First-principles data

compound & system & functional & remark & result \\
\hline
bare hexagonal La2O3(0001) & etch step CHF3(g) → CHF2 (on 1 La and 1 O) + F (on 3 La), with the surface's La-O formed (CHF3 breaking its C-F bond), 1.20 nm² supercell & transition-state theory on r2SCAN+rVV10 & not checked against measurements; a lower path may exist & base-10 logarithm of the reaction rate in s⁻¹ per unoccupied site, starting from the gaseous reactant at 1 Torr and 25 °C -27.9; base-10 logarithm of the reaction rate in s⁻¹ per unoccupied site, starting from the gaseous reactant at 1 Torr and 250 °C -15.2; base-10 logarithm of the reaction rate in s⁻¹ per unoccupied site, starting from the gaseous reactant at 1 Torr and 600 °C -8.2; log10 k (k in s⁻¹, reaction from the adsorbed state, 25 °C) -22.2; log10 k (k in s⁻¹, reaction from the adsorbed state, 250 °C) -7.2; log10 k (k in s⁻¹, reaction from the adsorbed state, 600 °C) 0.9 \\
otherwise clean GaAs(001)-β2(2×4) & reaction PH3(g) + Cl* → PH2* + HCl(g) (exchange with a surface group; the molecule's H atom bonds to the surface group's Cl atom, and the rest of the molecule stays on the surface) at a surface Ga atom at the trench's edge, a neighbouring As bears H, 2.55 nm² cell & transition-state theory on RPBE//r2SCAN+rVV10 & not checked against measurements; a higher saddle may lie on the way; the barrier may be largely the molecule's release from another site & log₁₀ of the rate of crossing the barrier from the gas, per free site, in s⁻¹, at p = 1 Torr and T = 400 °C -10.3; log₁₀ of the rate of crossing the barrier from the gas, per free site, in s⁻¹, at p = 1 Torr and T = 550 °C -7.9; log₁₀ of the rate of crossing the barrier from the gas, per free site, in s⁻¹, at p = 1 Torr and T = 700 °C -6.3 \\
adsorbate-free, SrO-terminated (001) slab of tetragonal SrTiO3 & etch step CH3F(g) → CH3 (on 1 O) + F (on 2 Sr), with the surface's Ti-O parted (CH3F breaking its C-F bond), surface unit cell of 1.21 nm² & transition-state theory on RPBE//r2SCAN+rVV10 & not checked against measurements & log10 of the rate per vacant site in s⁻¹ for barrier crossing from the gas phase, 1 Torr and 25 °C -29.1; log10 of the rate per vacant site in s⁻¹ for barrier crossing from the gas phase, 1 Torr and 250 °C -15.6; log10 of the rate per vacant site in s⁻¹ for barrier crossing from the gas phase, 1 Torr and 600 °C -8.2 \\
otherwise H-covered 4H-SiC(0001) & reaction H(g) + SiH2Cl* → SiH2* + HCl(g) (abstraction by a radical) at a surface Si atom, a neighbouring Si bears H, 0.98 nm² cell & transition-state theory on HSE06-D3(BJ)//r2SCAN+rVV10 & r2SCAN+rVV10 missed its lab check on barriers & log₁₀ of the rate of crossing the barrier from the gas, per free site, in s⁻¹, at p = 1 Torr and T = 1100 °C 4.0; log₁₀ of the rate of crossing the barrier from the gas, per free site, in s⁻¹, at p = 1 Torr and T = 1350 °C 4.3; log₁₀ of the rate of crossing the barrier from the gas, per free site, in s⁻¹, at p = 1 Torr and T = 1600 °C 4.5 \\
Si(100)-2×1 with the dangling bond of every dimer atom saturated by one H & etch step H2O2(g) → H2O (near the surface, with no covalent bond to it) + O (on a further Si and a further Si), with the surface's Si-Si parted (the first reaction of H2O2 near the Si-Si dimer bond of (*Si)2(*SiH)SiH; biaxially strained by -2%), 1.14 nm² supercell & transition-state theory on r2SCAN+rVV10 & this method missed its lab check on barriers; another bond may react more easily & base-10 logarithm of the reaction rate in s⁻¹ per unoccupied site, starting from the gaseous reactant at 1 Torr and 25 °C -6.7; base-10 logarithm of the reaction rate in s⁻¹ per unoccupied site, starting from the gaseous reactant at 1 Torr and 250 °C -2.9; base-10 logarithm of the reaction rate in s⁻¹ per unoccupied site, starting from the gaseous reactant at 1 Torr and 600 °C -0.7; log10 k (k in s⁻¹, reaction from the adsorbed state, 25 °C) -0.8; log10 k (k in s⁻¹, reaction from the adsorbed state, 250 °C) 4.3; log10 k (k in s⁻¹, reaction from the adsorbed state, 600 °C) 7.1 \\
hydroxylated α-cristobalite SiO2(101) (single silanols, 4.9 OH/nm²) & reaction Ta-O-H* + ZnEt2 → Ta-O-ZnEt* + C2H6 (next cycle's ligand exchange; following O-H* + TaCl5 → O-TaCl4* + HCl and then O-TaCl4* + H2O → O-TaCl3(OH)* + HCl and then O-TaCl3(OH)* + H2O → O-TaCl2(OH)2* + HCl and then O-TaCl2(OH)2* + H2O → O-TaCl(OH)3* + HCl and then O-TaCl(OH)3* + H2O → O-Ta(OH)4* + HCl; the grafted Ta is bonded to one O and one OH of the surface), 1.63 nm² surface cell & transition-state theory on HSE06-D3(BJ)//r2SCAN+rVV10 with a ωB97M-V cluster correction & r2SCAN+rVV10 missed its lab check on barriers & base-10 logarithm of the forward reaction rate (s⁻¹ per vacant site) for the gaseous reactant at 1 Torr and 200 °C 4.2; base-10 logarithm of the forward reaction rate (s⁻¹ per vacant site) for the gaseous reactant at 1 Torr and 300 °C 3.4; base-10 logarithm of the forward reaction rate (s⁻¹ per vacant site) for the gaseous reactant at 1 Torr and 400 °C 2.9; base-10 logarithm of the forward reaction rate constant (s⁻¹) from the adsorbed complex at 100 °C 8.3; base-10 logarithm of the forward reaction rate constant (s⁻¹) from the adsorbed complex at 200 °C 9.2; base-10 logarithm of the forward reaction rate constant (s⁻¹) from the adsorbed complex at 300 °C 9.7 \\
Ge(100)-2×1 with the dangling bond of every dimer atom saturated by one H & etch step (*Ge)2(*GeH)Ge(OCH3) + HCl(g) → (*Ge)2GeCl(OCH3) + *GeH2 (HCl breaking the Ge-Ge dimer bond), 1.28 nm² supercell & transition-state theory on HSE06-D3(BJ)//r2SCAN+rVV10 & r2SCAN+rVV10 missed its lab check on barriers & base-10 logarithm of the reaction rate in s⁻¹ per unoccupied site, starting from the gaseous reactant at 1 Torr and 25 °C -15.3; base-10 logarithm of the reaction rate in s⁻¹ per unoccupied site, starting from the gaseous reactant at 1 Torr and 250 °C -7.4; base-10 logarithm of the reaction rate in s⁻¹ per unoccupied site, starting from the gaseous reactant at 1 Torr and 600 °C -3.0 \\
otherwise bare GaN(10-10) & reaction N2H4(g) + CH3* → N2H3* + CH4(g) (exchange with a surface group; the molecule's H atom bonds to the surface group's C atom, and the rest of the molecule stays on the surface) at a surface Ga atom, N-H at a neighbouring site, 1.32 nm² periodic surface cell & transition-state theory on HSE06-D3(BJ)//r2SCAN+rVV10 & not checked against measurements & log₁₀ of the rate of crossing the barrier from the gas, per free site, in s⁻¹, at p = 1 Torr and T = 700 °C 1.8; log₁₀ of the rate of crossing the barrier from the gas, per free site, in s⁻¹, at p = 1 Torr and T = 900 °C 1.8; log₁₀ of the rate of crossing the barrier from the gas, per free site, in s⁻¹, at p = 1 Torr and T = 1100 °C 1.9; log10 of the surface reaction rate constant in s⁻¹, starting from the adsorbed state, at 700 °C 3.4; log10 of the surface reaction rate constant in s⁻¹, starting from the adsorbed state, at 900 °C 5.1; log10 of the surface reaction rate constant in s⁻¹, starting from the adsorbed state, at 1100 °C 6.4 \\
ZrF4 (amorphous) & ligand transfer F* + TiCl4 → Cl* + TiFCl3, which hands Cl to a top Zr atom (originally bonded to 6 F), surface unit cell of 1.39 nm² & transition-state theory on RPBE//r2SCAN+rVV10 & r2SCAN+rVV10 missed its lab check on barriers; a higher saddle may lie on the way; one site of one small amorphous model; the products lie above the transition state & log10 of the rate per vacant site in s⁻¹ for barrier crossing from the gas phase, 1 Torr and 150 °C -7.3; log10 of the rate per vacant site in s⁻¹ for barrier crossing from the gas phase, 1 Torr and 250 °C -5.8; log10 of the rate per vacant site in s⁻¹ for barrier crossing from the gas phase, 1 Torr and 350 °C -4.8 \\
zinc-blende ZnS(110) surface at a H2S coverage of one per top Zn, with one third of the H2S present as SH + H & reaction S-H* + WF6 → S-WF5* + HF (first ligand exchange), surface cell area 1.22 nm² & transition-state theory on ωB97M-V//r2SCAN+rVV10 & r2SCAN+rVV10 missed its lab check on barriers; the reference surface relaxed to a lower form & log₁₀ of the rate of crossing the barrier from the gas, per free site, in s⁻¹, at p = 1 Torr and T = 100 °C -9.6; log₁₀ of the rate of crossing the barrier from the gas, per free site, in s⁻¹, at p = 1 Torr and T = 200 °C -7.5; log₁₀ of the rate of crossing the barrier from the gas, per free site, in s⁻¹, at p = 1 Torr and T = 300 °C -6.1; log₁₀ of the rate of crossing the barrier from the gas, per free site, in s⁻¹, at p = 1 Torr and T = 400 °C -5.0; log10 of the surface reaction rate constant in s⁻¹, starting from the adsorbed state, at 100 °C -0.9; log10 of the surface reaction rate constant in s⁻¹, starting from the adsorbed state, at 200 °C 2.0 \\
Ge(001)-(2×1):H & reaction Si2H6(g) + H* → SiH3* + SiH4(g) (exchange with a surface group; the molecule's Si atom gives one of its own H atoms to the leaving group, and takes the surface's) at a surface Sn atom next to Ge, surface cell area 2.56 nm² & transition-state theory on HSE06-D3(BJ)//r2SCAN+rVV10 & not checked against measurements & log₁₀ of the rate of crossing the barrier from the gas, per free site, in s⁻¹, at p = 1 Torr and T = 300 °C -10.0; log₁₀ of the rate of crossing the barrier from the gas, per free site, in s⁻¹, at p = 1 Torr and T = 400 °C -8.1; log₁₀ of the rate of crossing the barrier from the gas, per free site, in s⁻¹, at p = 1 Torr and T = 500 °C -6.7; log10 of the surface reaction rate constant in s⁻¹, starting from the adsorbed state, at 300 °C -3.5; log10 of the surface reaction rate constant in s⁻¹, starting from the adsorbed state, at 400 °C -1.1; log10 of the surface reaction rate constant in s⁻¹, starting from the adsorbed state, at 500 °C 0.7 \\
adsorbate-free In0.5Ga0.5As(110) & etch step *AsH + HCl(g) → Cl (on 1 In) + *AsH-H (HCl splitting its H-Cl bond; once the site has reacted with 1 HCl), 1.46 nm² supercell & transition-state theory on rev-vdW-DF2//r2SCAN+rVV10 & not checked against measurements; a barrierless path may exist; the alloy is an ordered stand-in & base-10 logarithm of the reaction rate in s⁻¹ per unoccupied site, starting from the gaseous reactant at 1 Torr and 250 °C 2.0; base-10 logarithm of the reaction rate in s⁻¹ per unoccupied site, starting from the gaseous reactant at 1 Torr and 600 °C 2.4; log10 k (k in s⁻¹, reaction from the adsorbed state, 25 °C) -0.1; log10 k (k in s⁻¹, reaction from the adsorbed state, 250 °C) 5.6; log10 k (k in s⁻¹, reaction from the adsorbed state, 600 °C) 8.7 \\
Si0.5Ge0.5(100)(2×1) with two H per dimer (one on each atom) & etch step (*Ge)(*Si)(*SiH)GeH + H2O(g) → (*Si)(*SiH)GeH(OH) + *GeH (H2O breaking the Ge-Ge back bond), at the Ge initially bonded to H (1.54 Å), Si (2.40 Å), Si (2.46 Å) and Ge (2.44 Å), breaking its 2.44 Å bond, 1.22 nm² cell & transition-state theory on HSE06-D3(BJ)//r2SCAN+rVV10 & r2SCAN+rVV10 missed its lab check on barriers; one random arrangement of the alloy & base-10 logarithm of the reaction rate in s⁻¹ per unoccupied site, starting from the gaseous reactant at 1 Torr and 25 °C -24.7; base-10 logarithm of the reaction rate in s⁻¹ per unoccupied site, starting from the gaseous reactant at 1 Torr and 250 °C -13.1; base-10 logarithm of the reaction rate in s⁻¹ per unoccupied site, starting from the gaseous reactant at 1 Torr and 600 °C -6.8; log10 k (k in s⁻¹, reaction from the adsorbed state, 25 °C) -18.7; log10 k (k in s⁻¹, reaction from the adsorbed state, 250 °C) -5.9 \\
clean AlAs(001)-c(4×4)β surface & reaction Ga(CH3)3(g) → Ga(CH3)2* + CH3* (dissociative adsorption) at the two atoms of one dimer (bare As and bare As), site: central dimer of a block, cell area: 1.28 nm² & transition-state theory on r2SCAN+rVV10 & this method missed its lab check on barriers; a lower path may exist & log₁₀ of the rate of crossing the barrier from the gas, per free site, in s⁻¹, at p = 1 Torr and T = 400 °C -6.3; log₁₀ of the rate of crossing the barrier from the gas, per free site, in s⁻¹, at p = 1 Torr and T = 550 °C -5.0; log₁₀ of the rate of crossing the barrier from the gas, per free site, in s⁻¹, at p = 1 Torr and T = 700 °C -4.2; log10 of the surface reaction rate constant in s⁻¹, starting from the adsorbed state, at 400 °C 2.1; log10 of the surface reaction rate constant in s⁻¹, starting from the adsorbed state, at 550 °C 3.9; log10 of the surface reaction rate constant in s⁻¹, starting from the adsorbed state, at 700 °C 5.3 \\
a-Si2N2O slab carrying 1.7 NH2, 3.4 OH and 3.4 NH per nm² of surface & etch step (*NH)2(*O)SiF + HCl(g) → (*NH)(*O)SiClF + *NH2 (HCl breaking the Si-N back bond), at the Si initially coordinated to one F (1.59 Å), one O (1.64 Å) and two N (1.69, 1.71 Å), cleavage of its 1.71 Å bond, 1.18 nm² surface cell & transition-state theory on r2SCAN+rVV10 & this method missed its lab check on barriers; a higher saddle may lie on the way; its edge-sharing tetrahedra may be unusually reactive; one patch of a glass that a learned potential made; one site of one small amorphous model; the saddle covers only a later part of the step; the surface is metastable, as it has a lower form & base-10 logarithm of the reaction rate in s⁻¹ per unoccupied site, starting from the gaseous reactant at 1 Torr and 250 °C -0.8; base-10 logarithm of the reaction rate in s⁻¹ per unoccupied site, starting from the gaseous reactant at 1 Torr and 600 °C 0.3 \\
amorphous Si3N4 surface with 4.3 F/nm² and 4.3 NH/nm² & etch step (*N)3SiF + Cl(g) → (*N)2SiClF + *N• (Cl• breaking the Si-N back bond, from the Si side), reactive Si starting with F, N, N, N neighbours at 1.58, 1.73, 1.77, 1.80 Å, losing its 1.80 Å bond, 1.16 nm² simulation cell & transition-state theory on RPBE//r2SCAN+rVV10 & r2SCAN+rVV10 missed its lab check on barriers; a barrierless path may exist; a lower path may exist; for an etchant aimed at that atom, though a free one may go elsewhere; its edge-sharing tetrahedra may be unusually reactive; one patch of a glass that a learned potential made; one site of one small amorphous model; semilocal DFT tends to lower or remove radicals' barriers; the surface is metastable, as it has a lower form; without the halogen atom's spin-orbit coupling & base-10 logarithm of the reaction rate in s⁻¹ per unoccupied site, starting from the gaseous reactant at 1 Torr and 25 °C 1.5; base-10 logarithm of the reaction rate in s⁻¹ per unoccupied site, starting from the gaseous reactant at 1 Torr and 250 °C 2.8; base-10 logarithm of the reaction rate in s⁻¹ per unoccupied site, starting from the gaseous reactant at 1 Torr and 600 °C 3.5 \\